First-principles data

strained cells' stresses (r²SCAN) gives Cd2OS (space group #122) a longitudinal elastic constant cl (input to AMSET) of 103 GPa.